Computed values

crystal & symmetry & system & functional & remark & result \\
\hline
β-Ga2O3 (C2/m) with Hf on 8.33% of the Ga sites (3.2×10²¹ cm⁻³) & - & periodic array of neutral dopants, site beside 6 O, at the undoped r2SCAN lattice, no spin-orbit coupling & TASK on r²SCAN geometries & not checked against measurements & valence-band shift ΔEv relative to the undoped crystal, aligned at the host cores -0.157 eV; Bloch spectral weight of the VB edge 91 %; hafnium character of the valence band edge 0.2 %; ΔE_CBM (doped minus undoped, host cores aligned) 0.007 eV; band-unfolding weight of the CBM state 95 %; fraction of the conduction band edge state on hafnium 2.0 % \\
the first intermediate in the aqueous cleavage of the Ti-O bond of Ti(OH)2F-OTi(OH)3 (a cluster model of TiO2) by F⁻ & - & 3 further explicit waters, etchant at 1 mol/L, a path on which the metal first binds the new group; at this point: with the bond whole and a new group other than water on the metal & ωB97M-V/SMD//B3LYP-D4 & - & Ti-O Wiberg bond order (bond to the leaving group) 0.65; net atomic charge of the titanium centre from intrinsic atomic orbitals 1.48 e; IAO charge on the leaving O -0.77 e \\
isolated neutral O–Ne atom pair & - & lowest electronic state found, head-on collision, by centre-of-mass energy & scalar-relativistic MP2 & not checked against measurements & distance of closest approach at 1 eV 1.782 Å; distance of closest approach at 3 eV 1.527 Å; distance of closest approach at 10 eV 1.083 Å; distance of closest approach at 30 eV 0.843 Å; distance of closest approach at 100 eV 0.628 Å; distance of closest approach at 300 eV 0.4515 Å \\
isolated neutral F–S atom pair & - & lowest electronic state found, spin-unrestricted & scalar-relativistic r²SCAN & - & Nα − Nβ at R = 0.35 Å 1; Nα − Nβ at R = 0.4 Å 1; Nα − Nβ at R = 0.45 Å 1; Nα − Nβ at R = 0.5 Å 1; Nα − Nβ at R = 0.6 Å 1; Nα − Nβ at R = 0.7 Å 1 \\
isolated neutral O–Sb atom pair & - & lowest electronic state found, relative to the separate atoms & scalar-relativistic Hartree-Fock & not checked against measurements & E_int at R = 0.5 Å 840.1 eV; E_int at R = 0.6 Å 474.5 eV; E_int at R = 0.7 Å 282.1 eV; E_int at R = 0.8 Å 175.4 eV; E_int at R = 0.9 Å 112.6 eV; E_int at R = 1 Å 71.93 eV \\
gas-phase reaction [Ti(OiPr)4]2 → 2 Ti(OiPr)4 & - & - & a collision-limit estimate on ωB97M(2)//PBE0-D3(BJ) & not checked against measurements & log10(k∞,max/s⁻¹) at 200 °C 11.4 \\
an O vacancy with 2 N in place of 2 O beside it near the interface of amorphous Al2O3 on amorphous InGa3Zn2O8 & - & 0.3 Å into the amorphous InGa3Zn2O8 from interface 1 & HSE06 hybrid DFT & one site in one model; shallow levels aren't counted; the defect moves or rebonds away from this site; includes a wider rearrangement of the stack & stable charge state q at EF = EV (amorphous InGa3Zn2O8) 4 e; stable defect charge for the Fermi level at the bottom of the conduction band of amorphous InGa3Zn2O8 0.00 e \\
amorphous InGaZnO_x (In/Ga/Zn molar ratio 1/3/2) & - & O atom (bonded to 3 Ga and 1 Zn; 3.53 Å from the defect) at interstitial H (charge -1; as a hydroxyl; nearest metals Zn at 2.6 Å, Ga at 2.6 Å, Ga at 2.7 Å, In at 3.3 Å and In at 3.3 Å) & r2SCAN meta-GGA & not checked against measurements; a learned potential made the glass; metals trap two of the electrons, and in HSE06 such forms are almost never as stable as charge +1; without the cell's charged background, about 0.2 eV higher per unit of positive charge; with the core hole its sign may differ & initial-state chemical shift of the O 1s binding energy from its mean in the defect-free film 0.46 eV; initial-state contribution to the O 1s binding energy shift, referenced to the same atom with no defect present -0.33 eV \\
amorphous InGaZnO4 (cooled at 3 K/ps) & - & 96 O atoms, defect-free, quenched sample 1 & r²SCAN with semicore states & such values missed their lab check; a learned potential made the glass & avg. ¹⁷O QCC magnitude (C_Q, all sites) 3.65 MHz; mean absolute ¹⁷O quadrupolar coupling constant C_Q over the 46 sites coordinated by 3 metal atoms 4.75 MHz; mean absolute ¹⁷O quadrupolar coupling constant C_Q over the 50 sites coordinated by 4 metal atoms 2.63 MHz \\
WOF4(a) + Si(a) → WOF3(a) + SiF(a) on tetragonal WSi2(112) (Si-terminated) & - & - & harmonic transition-state theory on rev-vdW-DF2 & this method missed its lab check on barriers; the surface itself rearranges & log10 kb (s⁻¹ per site, unit coverages) at 300 °C -4.9 \\
interstitial hydrogen close to the interface of nitridated SiO2 on the polar faces of 4H-SiC & - & 1.2 Å into the amorphous SiO2 from interface 2, the C face, (000-1), of 4H-SiC against nitrided SiO2, bonded to 1 N at charge +1, bonded to 1 C at charge -1, Fermi level at the VBM of 4H-SiC, against H2 molecules & HSE06 hybrid DFT & one site in one model; probably a metastable form; the H stays a proton, with its electrons on the stack's own atoms; not checked against measurements & defect formation energy in charge state 0 0.76 eV \\
amorphous phase of HfO2 & - & one Ne atom, at one cell's lowest site, centred 1.71 Å from the nearest atom of the undisturbed glass, closest contact Ne to O 2.43 Å & r²SCAN+rVV10 & not checked against measurements; a learned potential made the glass; bonds of the glass change & solution energy E_sol (gas-phase reference, negative = bound) 0.97 eV; zero-point energy correction to the solution energy 0.04 eV \\
a shorted capacitor of wurtzite Al0.67Sc0.33N (0001) between N-ended VN(111) electrodes & - & 8 cation planes thick, ordered alloy with zigzag chains of the rarer cation, rock-salt VN strained to fit the film, abrupt single-domain model, at the interface that the polarization points away from & r²SCAN+rVV10 & not checked against measurements; an electrode reconstructed & number of contacts from film Sc to electrode N, normalized by interface area 3.6 per nm²; minimum Sc(film)–N(electrode) interatomic distance d_min 2.52 Å; ⟨d⟩ of Sc(film)–N(electrode) contacts 2.52 Å; number of contacts from film Al to electrode V, normalized by interface area 7.2 per nm²; minimum Al(film)–V(electrode) interatomic distance d_min 2.86 Å; ⟨d⟩ of Al(film)–V(electrode) contacts 2.91 Å \\
amorphous Ga-Zn oxide (Ga:Zn = 1:2) & - & O atom (neighbours Ga at 1.80 Å (which has 4 O), Zn at 2.02 Å (4 O), Zn at 2.02 Å (5 O)), defect-free, quenched sample 2 & LAK ΔSCF on r²SCAN geometries & not checked against measurements; a learned potential made the glass & XPS chemical shift ΔEb of the O 1s level relative to its mean in the defect-free film -0.01 eV \\
Pt (111), bare & - & reaction HfCl4 → HfCl3* + Cl* at a full inhibitor layer of bis(dimethylamino)dimethylsilane (bound by SiMe2(NMe2)2 → SiC6H17N2* + ½ H2; 1.2 per nm²), 1.67 nm² cell & rev-vdW-DF2//r²SCAN+rVV10 & not checked against measurements & saddle-point energy relative to the isolated reactants -1.93 eV; energy barrier with respect to the adsorbed state 0.40 eV; inhibitor-induced shift in transition-state energy (inhibited minus uninhibited surface, each at its best site) -0.72 eV; E(adsorbed products) − E(separated reactants) -2.00 eV \\
Zn-Nb co-doped wurtzite GaN with 4.17% Zn and 2.08% Nb on the cation sites & - & stress-free, one quasi-random Ga45Zn2NbN48 cell & r²SCAN+rVV10 & - & cell volume divided by the number of cation sites 22.79 Å^3; lattice constant ratio (c/a) 1.626; mean u parameter 0.3770 \\
TiSi & Pnma & free-standing 0.55 nm diameter [001] nanowire, 8 atoms per repeat, as Ti4Si4 & r2SCAN meta-GGA & not checked against measurements; magnetic here, unlike the bulk, perhaps spuriously & energy per atom relative to the bulk crystal at 0 K 1.340 eV atom⁻¹; excess energy per unit nominal surface area at 0 K 2.00 J/m^2 \\
titanium disilicide & Fddd & freestanding (001) thin film (t = 0.64 nm), with a the shortest axis and c the longest, 3 atomic layers, with 5.1 N atoms/nm² adsorbed in an ordered layer on the top face & RPBE on rescaled r²SCAN geometries & - & DOS at EF per conductor atom 0.467 states/(eV atom) \\
Heusler ScCu2Ga & - & r2SCAN structure & PBEsol + Boltzmann transport with a constant mean free path & the same calculation in r2SCAN missed its lab check & apparent carrier concentration from the magnitude of the mean Hall coefficient at 295 K 2.44 ×10²² cm⁻³; Hall mobility per nanometre of carrier mean free path (T = 295 K) 2.02 cm²/Vs \\
the reaction CH2OH* → HCHO* + H* on Mo(111) & - & - & r²SCAN+rVV10//rev-vdW-DF2 & the same calculation in rev-vdW-DF2 missed its lab check & intrinsic activation energy of the surface step, from the adsorbed reactant 0.50 eV \\
Ge-doped m-Hf0.5Zr0.5O2 (P21/c), 6.25 cat% Ge & - & clamped to the polar phase's (111) plane at -2% biaxial strain, in its own lowest orientation, one quasi-random Hf15Zr15Ge2O64 cell & r²SCAN+rVV10 & not checked against measurements; the monoclinic phase is strongly distorted & orientationally averaged static dielectric constant, clamped cell 20.9; out-of-plane static dielectric constant at constant strain, long axis about 55° and twofold axis about 55° off the film normal, the normal lying in its acute angle 19.6; mean high-frequency relative permittivity 4.69; lowest principal low-frequency permittivity at constant strain, electronic plus ionic 15.6; ε2^S (static, ε1^S ≤ ε2^S ≤ ε3^S, principal values) 20.8; greatest principal value of the static relative permittivity tensor at zero strain change 26.3 \\
elementary step *CH2NH → *CHNH + *H on the Ni/Si-terminated (010) facet of NiSi in the cell setting with b < a < c & - & - & optB88-vdW//rev-vdW-DF2 & not checked against measurements & ΔE of reaction with adsorbates at infinite separation 0.31 eV \\
MoSi2 & I4/mmm & Sb on Si's site & LAK + defect scattering theory & not checked against measurements; only the initial slope, as a whole at.% may add far less; may not be converged with the cell's size & direction-averaged residual resistivity per atomic percent in the dilute limit 26.6 μΩ cm per at.% \\
amorphous Ga-Zn oxide (Ga:Zn = 5:1) & - & O atom (bonded to 3 Ga; 3.16 Å from the defect) at an O vacancy (charge +2; the missing O was bonded to 3 Ga and 1 Zn; nearest metals Ga at 2.1 Å, Ga at 2.3 Å, Ga at 2.8 Å, Zn at 2.9 Å and Ga at 3.1 Å) & r2SCAN meta-GGA & such values missed their lab check; a learned potential made the glass; includes a lasting rearrangement of the glass & C_Q(¹⁷O) 5.21 MHz; ηQ 0.31 \\
fragmentation of a free Zn(SH) molecule into Zn⁺ + SH⁻ by inelastic electron scattering & - & - & r²SCAN-D4//ωB97X-D3(BJ) & not checked against measurements & thermochemical reaction threshold ΔE(0 K) 8.63 eV \\
amorphous InGaZnO_x (In/Ga/Zn molar ratio 1/4/1) & - & O atom (bonded to 2 In, 1 Ga and 1 Zn; to 2 In and 1 Ga without the defect; 3.36 Å from the defect) at interstitial H (charge -1; as a hydroxyl; nearest metals Ga at 2.4 Å, Ga at 2.5 Å, In at 2.6 Å, Ga at 2.7 Å and In at 2.9 Å) & r2SCAN meta-GGA & such values missed their lab check; a learned potential made the glass; metals trap two of the electrons, and in HSE06 such forms are almost never as stable as charge +1; includes a lasting rearrangement of the glass; the sign means little, as η is near 1 & C_Q(¹⁷O) 2.87 MHz; ηQ 0.93 \\
Ga2O3 (amorphous) & - & O atom (neighbours Ga at 1.84 Å (which has 4 O), Ga at 1.90 Å (5 O), Ga at 1.94 Å (3 O); 2.7 Å from the defect) at an O vacancy (charge +1; the missing O was bonded to 3 Ga; nearest metals Ga at 1.9 Å, Ga at 2.2 Å, Ga at 2.6 Å, Ga at 2.7 Å and Ga at 2.9 Å) & HSE06 on r²SCAN geometries & not checked against measurements; a learned potential made the glass; this form is never the stable one in HSE06 & oxygen-17 isotropic hyperfine coupling (HFC) -133 MHz; principal ¹⁷O hyperfine coupling constant of smallest magnitude -123 MHz; ¹⁷O hyperfine tensor eigenvalue of second-largest magnitude -123 MHz; largest-magnitude principal value of the ¹⁷O hyperfine tensor -153 MHz \\
monoclinic (P21/c) HfO2 with Sc on 6.25% of the cation sites and compensating vacancies on 1.56% of the O sites & - & clamped to the polar phase's (111) plane at +1% biaxial strain, in its own lowest orientation, one quasi-random Hf30Sc2O63 cell & r2SCAN meta-GGA & not checked against measurements & shortest pseudocubic lattice parameter 4.929 Å; middle pseudocubic lattice parameter 5.090 Å; long-axis lattice parameter of the pseudocubic cell 5.281 Å \\
polar orthorhombic ZrO2 whose cation sites are 3.12% Gd and 3.12% Ga, with 1.56% of the O sites vacant to compensate & - & stress-free, one quasi-random Zr30GdGaO63 cell & DFT-LDA & not checked against measurements & bulk modulus (Voigt–Reuss–Hill average) 220 GPa; polycrystalline shear modulus in the Hill approximation 94 GPa \\
gaseous GeF4(OMe2)⁺ & - & doublet, in loosely held pieces, cation of: (dimethyl ether)tetrafluorogermanium & ωB97X-D3(BJ) & - & net Hirshfeld charge on the Ge atom 0.80 e; lowest Hirshfeld partial charge on any F atom -0.20 e; most positive Hirshfeld charge on a single F atom -0.16 e; Hirshfeld spin population on the Ge atom 0.00; Hirshfeld spin density on each fluorine atom 0.00 \\
gaseous SnMeF3 & - & name: trifluoro(methyl)tin & ωB97M-V//ωB97X-D3(BJ) & - & energy change on structural relaxation of the cation after vertical ionization -1.02 eV; energy of the relaxed anion relative to the anion at the neutral geometry -1.11 eV \\
CH3Cl adsorbed on the Cu (111) facet & - & - & optB88-vdW//rev-vdW-DF2 & the same calculation in rev-vdW-DF2 missed its lab check & binding energy to the surface (negative if bound) -0.37 eV; formation energy referenced to gas-phase CH4, HCl and H2 0.45 eV \\